First-principles data

crystal, system, functional, remark, result
amorphous Al2O3 with 7.2 OH/nm², "reaction O-H* + Mo(MeCp)(CO)2(NO) → O-Mo(CO)2(NO)* + MeCpH (Mo(MeCp)(CO)2(NO) = dicarbonyl(methylcyclopentadienyl)(nitrosyl)molybdenum), A = 1.11 nm², P = 10 Pa", transition-state theory on optB88-vdW//r²SCAN+rVV10, r2SCAN+rVV10 missed its lab check on sticking probabilities; a higher saddle may lie on the way; crowded by its periodic images; one patch of a glass that a learned potential made; the slab has a lower form; with estimated vibrations, kB T² d ln k/dT for the reaction from the adsorbed state at 250 °C 1.11 eV; base-10 logarithm of the unimolecular rate constant from the adsorbed state in s⁻¹ at 250 °C 1.7; log10 of the rate constant of the reverse reaction in s⁻¹ at 250 °C 10.0; log10 of the reaction probability at 250 °C -6.7
clean W(110), "reaction C4H7O* + H2 → butanal + H* at a full inhibitor layer of butanal (bound by butanal → C4H7O* + ½ H2; 4.0 per nm²), A = 1.48 nm², P = 10 Pa", transition-state theory on optB88-vdW//r²SCAN+rVV10, r2SCAN+rVV10 missed its lab check on layers' densities and losses; a lower path may exist; the saddle may be that of another motion, kB T² d ln k/dT for the reaction from the adsorbed state at 250 °C 1.19 eV; base-10 logarithm of the unimolecular rate constant from the adsorbed state in s⁻¹ at 250 °C -0.3; log10 of the rate constant of the reverse reaction in s⁻¹ at 250 °C -3.6; log10 of the reaction probability at 250 °C -13.5
amorphous Si3N4 with 4.3 NH2 and 4.3 NH per nm², "reaction Mo(cht)(CO)3 → Mo(cht)(CO)2* + CO (Mo(cht)(CO)3 = tricarbonyl(cycloheptatriene)molybdenum) at a full inhibitor layer of butanal (bound by butanal → C4H8O*; 0.9 per nm²), 1.16 nm² cell, gas at 10 Pa", transition-state theory on rev-vdW-DF2//r²SCAN+rVV10, not checked against measurements; an unconfirmed saddle; its edge-sharing tetrahedra may be unusually reactive; one patch of a glass that a learned potential made; the slab has a lower form; with estimated vibrations, kB T² d ln k/dT for the reaction from the adsorbed state at 250 °C 1.41 eV; base-10 logarithm of the unimolecular rate constant from the adsorbed state in s⁻¹ at 250 °C -1.0; log10 of the rate constant of the reverse reaction in s⁻¹ at 250 °C 6.3; log10 of the reaction probability at 250 °C -12.2
bare TiN(100) slab, "reaction MoF6 → MoF5* + F* at a full inhibitor layer of aniline (bound by aniline → C6H6N* + ½ H2; 4.5 per nm²), A = 1.78 nm², P = 10 Pa", transition-state theory on r²SCAN+rVV10, "not checked against measurements; from a constrained structure, not a true saddle; the adsorbed precursor is ionized, so this holds only at about one per cell; the rate leaves out the wait in a deeper state, so may be far too fast; the top may be a constrained point on the way into the layer; with estimated vibrations", kB T² d ln k/dT for the reaction from the adsorbed state at 400 °C 1.49 eV; log10 of the prefactor of the reaction from the adsorbed state in s⁻¹ at 400 °C 12.2; base-10 logarithm of the unimolecular rate constant from the adsorbed state in s⁻¹ at 400 °C 1.0
amorphous SiO2 with 4.1 OH/nm², "reaction [C5H9O2]* + Ru(tmm)(CO)3 → [C5H9O2]Ru(tmm)(CO)2* + CO (Ru(tmm)(CO)3 = tricarbonyl(trimethylenemethane)ruthenium) at a full inhibitor layer of pivalic acid (bound by tBuCOOH + OH* → C5H9O2* + H2O; 2.8 per nm²), less one molecule per cell,, A = 1.45 nm², P = 10 Pa", transition-state theory on HSE06-D3(BJ)//r²SCAN+rVV10, not checked against measurements; an unconfirmed saddle; one patch of a glass that a learned potential made; the slab has a lower form; with estimated vibrations, kB T² d ln k/dT for the reaction from the adsorbed state at 250 °C 1.78 eV; base-10 logarithm of the unimolecular rate constant from the adsorbed state in s⁻¹ at 250 °C -4.3; log10 of the rate constant of the reverse reaction in s⁻¹ at 250 °C 10.8; log10 of the reaction probability at 250 °C -15.7
amorphous HfO2 with 6.7 OH/nm², "reaction [C4H10O3P]H* + Hf(MeCp)2Me(OMe) → [C4H10O3P]Hf(MeCp)2(OMe)* + CH4 (Hf(MeCp)2Me(OMe) = methoxo(methyl)bis(methylcyclopentadienyl)hafnium) at a full inhibitor layer of butylphosphonic acid (bound by BuPO3H2 + OH* → PC4H10O3* + H2O; 3.3 per nm²), A = 1.19 nm², P = 10 Pa", transition-state theory on optB88-vdW//r²SCAN+rVV10, not checked against measurements; one patch of a glass that a learned potential made; with estimated vibrations, kB T² d ln k/dT for the reaction from the adsorbed state at 250 °C 0.93 eV; base-10 logarithm of the unimolecular rate constant from the adsorbed state in s⁻¹ at 250 °C 3.4; log10 of the reaction probability at 250 °C -5.1
"germanium (100) surface, 2×1 dimer reconstruction, with one hydrogen atom on each dimer atom", "reaction Ge-H* + BuSH → Ge-SBu* + H2 (BuSH = butanethiol), A = 1.28 nm², P = 10 Pa", transition-state theory on optB88-vdW//r²SCAN+rVV10, r2SCAN+rVV10 missed its lab check on sticking probabilities, kB T² d ln k/dT for the reaction from the adsorbed state at 250 °C 1.44 eV; base-10 logarithm of the unimolecular rate constant from the adsorbed state in s⁻¹ at 250 °C -1.7; log10 of the rate constant of the reverse reaction in s⁻¹ at 250 °C -7.8; log10 of the reaction probability at 250 °C -14.5
bare Cu(111), "reaction HfCp2Cl2 → Hf(C5H5)2Cl* + Cl* (HfCp2Cl2 = dichlorobis(cyclopentadienyl)hafnium) at a full inhibitor layer of acetylacetone (enol) (bound by Hacac → C5H7O2* + ½ H2; 2.7 per nm²), less one molecule per cell,, 1.48 nm² cell, gas at 10 Pa", transition-state theory on r²SCAN+rVV10, "not checked against measurements; a lower path may exist; the inhibitors move aside, over an unknown barrier; with estimated vibrations", "kB T² d ln k/dT for the reaction from the adsorbed state at 250 °C 0.54 eV; log10 of the prefactor of the reaction from the adsorbed state in s⁻¹ at 250 °C 12.6; base-10 logarithm of the unimolecular rate constant from the adsorbed state in s⁻¹ at 250 °C 7.4; log10 of the rate constant of the reverse reaction in s⁻¹ at 250 °C 11.4; log10 of the site-normalised forward rate (s⁻¹) at 250 °C, reverse step neglected 2.7"
bare Ru(0001), "reaction Ru(EtCp)2 → C14H17Ru* + H* (by C-H scission; Ru(EtCp)2 = bis(ethylcyclopentadienyl)ruthenium) at a full inhibitor layer of CF3COOH (bound by CF3COOH → C2O2F3* + ½ H2; 6.3 per nm²), less one molecule per cell,, 1.57 nm² cell, gas at 10 Pa", transition-state theory on optB88-vdW//r²SCAN+rVV10, "not checked against measurements; the inhibitors move aside, over an unknown barrier; with estimated vibrations", kB T² d ln k/dT for the reaction from the adsorbed state at 250 °C 1.92 eV; base-10 logarithm of the unimolecular rate constant from the adsorbed state in s⁻¹ at 250 °C -5.7; log10 of the rate constant of the reverse reaction in s⁻¹ at 250 °C 7.5; log10 of the reaction probability at 250 °C -13.4
Si(100)-2×1 fully covered by H–Si–Si–NH2 dimers with the same orientation along the row, "reaction NH2* + BuSH → SBu* + NH3 (BuSH = butanethiol), A = 1.18 nm², P = 10 Pa", transition-state theory on optB88-vdW//r²SCAN+rVV10, r2SCAN+rVV10 missed its lab check on sticking probabilities, kB T² d ln k/dT for the reaction from the adsorbed state at 250 °C 0.57 eV; base-10 logarithm of the unimolecular rate constant from the adsorbed state in s⁻¹ at 250 °C 4.7; log10 of the rate constant of the reverse reaction in s⁻¹ at 250 °C 4.7; log10 of the reaction probability at 250 °C -6.5
amorphous MoO3 with 4.1 OH per nm² (a model of molybdenum's native oxide), "reaction O-H* + Ru(EtCp)(NC4H4) → O-Ru(EtCp)* + pyrrole (Ru(EtCp)(NC4H4) = (ethylcyclopentadienyl)(pyrrolyl)ruthenium), 1.46 nm² cell, gas at 10 Pa", transition-state theory on HSE06-D3(BJ)//r²SCAN+rVV10, "r2SCAN+rVV10 missed its lab check on sticking probabilities; an upper limit; from a constrained structure, not a true saddle; one patch of a glass that a learned potential made; with estimated vibrations", kB T² d ln k/dT for the reaction from the adsorbed state at 250 °C 1.08 eV; base-10 logarithm of the unimolecular rate constant from the adsorbed state in s⁻¹ at 250 °C 2.2; log10 of the reaction probability at 250 °C -4.0
amorphous Ta2O5 with 4.7 OH/nm², "reaction O-H* + Mo(NMe2)4 → O-Mo(NMe2)3* + HNMe2 (with further changes of bonds; Mo(NMe2)4 = tetrakis(dimethylamido)molybdenum), A = 1.27 nm², P = 10 Pa", transition-state theory on optB88-vdW//r²SCAN+rVV10, r2SCAN+rVV10 missed its lab check on sticking probabilities; a spin crossing wasn't calculated; its electronic state is in doubt; one patch of a glass that a learned potential made; the path was followed in a higher electronic state; the slab has a lower form; with estimated vibrations, kB T² d ln k/dT for the reaction from the adsorbed state at 250 °C 0.92 eV; base-10 logarithm of the unimolecular rate constant from the adsorbed state in s⁻¹ at 250 °C 10.2; log10 of the reaction probability at 250 °C -0.1
clean Mo(110), "reaction SiPh(OMe)3 → C9H13O3Si* + H* (by C-H scission; SiPh(OMe)3 = trimethoxy(phenyl)silane), A = 1.12 nm², P = 10 Pa", transition-state theory on optB88-vdW//r²SCAN+rVV10, r2SCAN+rVV10 missed its lab check on sticking probabilities; crowded by its periodic images; with estimated vibrations, kB T² d ln k/dT for the reaction from the adsorbed state at 250 °C 0.80 eV; base-10 logarithm of the unimolecular rate constant from the adsorbed state in s⁻¹ at 250 °C 4.5; log10 of the rate constant of the reverse reaction in s⁻¹ at 250 °C 0.4; log10 of the reaction probability at 250 °C 0.0
hydroxylated monoclinic ZrO2 (-111) surface with a bridging OH density of 4.5 nm⁻², "reaction O-H* + Hf(NMe2)4 → O-Hf(NMe2)3* + HNMe2 (Hf(NMe2)4 = tetrakis(dimethylamido)hafnium) at a full inhibitor layer of butanal (bound by butanal + H* → C4H9O*; 3.0 per nm²), less one molecule per cell,, A = 1.33 nm², P = 10 Pa", transition-state theory on r²SCAN+rVV10, not checked against measurements; an unconfirmed saddle; with estimated vibrations, kB T² d ln k/dT for the reaction from the adsorbed state at 250 °C 0.44 eV; log10 of the prefactor of the reaction from the adsorbed state in s⁻¹ at 250 °C 13.1; base-10 logarithm of the unimolecular rate constant from the adsorbed state in s⁻¹ at 250 °C 8.9; log10 of the rate constant of the reverse reaction in s⁻¹ at 250 °C 10.0; log10 of the reaction probability at 250 °C 0.0
"model of the native oxide film on cobalt, wurtzite CoO(0001) with bridging OH at a surface density of 5.7 nm⁻²", "reaction [C6H6N]* + Hf(NMe2)4 → NMe2* + [C6H6N]Hf(NMe2)3 (Hf(NMe2)4 = tetrakis(dimethylamido)hafnium) at a full inhibitor layer of aniline (bound by aniline + OH* → C6H6N* + H2O; 3.6 per nm²), less one molecule per cell,, A = 1.40 nm², P = 10 Pa", transition-state theory on HSE06-D3(BJ)//r²SCAN+rVV10, "not checked against measurements; a higher saddle may lie on the way; from a constrained structure, not a true saddle; the products lie above the transition state; the top may be a constrained point on the way into the layer; with estimated vibrations", kB T² d ln k/dT for the reaction from the adsorbed state at 250 °C 0.62 eV; base-10 logarithm of the unimolecular rate constant from the adsorbed state in s⁻¹ at 250 °C 6.1; log10 of the reaction probability at 250 °C -3.8